Calculated properties

DFT-HSE06 run on intermetallic Ta8Au (#139), (001) surface, 5.1 Å thin film finished: theoretical band gap = 0.00 eV
HISS run on intermetallic Pd2Sn (#189) finished: density of states within about 0.4 eV of the Fermi level = 0.212 states/eV per atom
DFT-PBEsol run on Ge3Si (#122), (110) surface, 7.9 Å film with H-terminated surfaces finished: electron affinity = 3.32 eV
PET-OMat-S+D3(BJ) (machine-learned potential) run on rubidium titanium bromide (Rb2TiBr6) (#225) finished: bulk modulus = 14 GPa
DFT-HSE06 run on intermetallic Ta3In (#123), (110) surface, 7.2 Å thin film (remark: doubtful: it includes the strain energy of another functional's geometry) finished: surface energy = 2.17 J/m²
DFT-PBEsol run on KVS2O8 (#148), neutral native S interstitial, pure-element reservoirs, 36-atom supercell finished: defect formation energy = 2.98 eV
WC run on cadmium gallium oxide (CdGa2O4) (#111), neutral H interstitial defect, pure-element reservoirs, 28-atom supercell (remark: doubtful: it includes the strain energy of another functional's geometry) finished: defect formation energy = -0.10 eV
MS-B86bl run on titanium chromium carbide (TiCrC) (#160), (11-20) surface, 7.4 Å thin film finished: work function = 3.09 eV
DFT-r2SCAN run on hexagonal WSi2 (#180), Tl on the Si site, on 1 of 18 sublattice sites finished: lattice constant a = 4.649 Å, lattice constant c = 6.628 Å, mean distance from the doped site to its 10 nearest neighbours = 2.731 Å, change in volume per atom = 3.273 %
DFT-HSE06 run on Ga4Al6P2Sb3As5 (#5) finished: density = 4.287 g/cm³, mean distance to the nearest neighbour = 2.470 Å, lattice constant a = 5.775 Å, lattice constant b = 28.85 Å, lattice constant c = 5.777 Å, β of the conventional cell = 90.03 °
SOGGA run on intermetallic VWMoMn (#216), neutral W antisite on the Mn site, periodic cell with 32 atoms (remark: doubtful: the moment doesn't fit the electron count, so bands are partly filled on this k-mesh) finished: net spin moment of the cell = 0.556 μB, largest spin moment on one atom = 0.133 μB
MACE-MPA-0 (machine-learned potential) run on Ba2Ga2O5 (C2/m) finished: shear modulus (Hill average) = 41.17 GPa, Young's modulus (Hill average) = 106.0 GPa, highest zone-centre vibration of the computed cell = 591.5 cm⁻¹, Poisson's ratio (Hill average) = 0.288, longitudinal speed of sound in a polycrystal = 4.881 km/s, transverse speed of sound in a polycrystal = 2.663 km/s
DFT-PBEsol run on Ba3InSe4Br (Fmmm), S substituting for Br, 1 in 4 finished: substitution energy = 2.27 eV
HSEsol run on intermetallic Hf5Fe2Au (#140), neutral Fe antisite on the Au site, periodic cell with 32 atoms finished: density of states within about 0.4 eV of the Fermi level = 0.668 states/eV per atom
DFT-PBEsol run on In4PAs3 (#8), (010) surface, 6.4 Å thin film finished: ionization potential = 4.99 eV
DFT-r2SCAN run on Ti2MoCo (Fm-3m), Sc substituting for Ti, 1 in 16 finished: substitution energy = 1.06 eV
DFT-HSE06 run on intermetallic La2ZnGa3Al4 (#115), Si on the Ga site (5-fold site), on 1 of 12 sublattice sites finished: density of states within about 0.4 eV of the Fermi level = 0.352 states/eV per atom
PET-MAD-S 1.6 (machine-learned potential) run on intermetallic Sc5RuAu4 (#123) finished: bulk modulus = 109 GPa
PBEsol+DMFT run on tantalum niobium nitride (Ta7NbN6) (#12) finished: largest lasting moment of a d shell in the paramagnet = 0.070 μB, largest instantaneous moment of a d shell = 1.631 μB, mass enhancement of the quasiparticles = 1.011
DFT-HSE06 run on Mg3SnSSe3 (#8) finished: lattice constant a = 13.06 Å, lattice constant b = 3.913 Å, lattice constant c = 6.835 Å, density = 4.450 g/cm³, mean distance to the nearest neighbour = 2.704 Å, β of the conventional cell = 100.3 °
DFT-HSE06 run on Hg2Ge2P3As (#5) finished: theoretical band gap = 0.60 eV
DFT-HSE06 run on lithium tin sulfide (LiSnS2) (#166), (11-20) surface, 9.4 Å thin film (remark: doubtful: it includes the strain energy of another functional's geometry) finished: surface energy = 0.02 J/m²
DFT-PBEsol run on Fe (#191), (11-20) surface, 7.6 Å thin film (remark: doubtful) finished: mean distance to the nearest neighbour = 2.279 Å, distance between the film's outermost nuclei = 5.904 Å, shortest distance between two atoms = 2.204 Å
MS0 run on intermetallic Ag5Al6 (#12), (001) surface, 13.3 Å thin film finished: work function = 4.43 eV
SOGGA run on intermetallic Pd2Au5Ag2 (#12) finished: density of states within about 0.4 eV of the Fermi level = 0.326 states/eV per atom
optB88-vdW run on intermetallic Zr2PdAl3 (#166), Y on the Zr site, on 1 of 8 sublattice sites finished: density of states within about 0.4 eV of the Fermi level = 0.854 states/eV per atom
DFT-PBEsol run on lanthanum yttrium arsenide (LaY5As6) (#12), neutral He interstitial defect, periodic cell with 36 atoms finished: density of states within about 0.4 eV of the Fermi level = 0.119 states/eV per atom
r2SCAN+D3(BJ)-ATM run on Ba5Bi2O2 (C2/m), (001) surface, 15.5 Å film finished: surface energy = 0.54 J/m²
DFT-PBEsol run on NaO (P63/mmc) finished: energy of formation = -1.07 eV per atom [measured: Na2O2 (P-62m): formation enthalpy = -511.2 kJ/mol (298 K)]
DFT-PBEsol run on bismuth gallium oxide (BiGaO3) (#14), (001) surface, 7.5 Å thin film finished: electron affinity = 2.76 eV
rev-vdW-DF2 run on WSSe (#62) finished: hole mass (harmonic mean over directions) = 0.772 m_e
DFT-r2SCAN run on barium tantalum oxide (BaTa6O16) (#38) finished: lattice constant a = 3.881 Å, lattice constant b = 10.28 Å, lattice constant c = 15.13 Å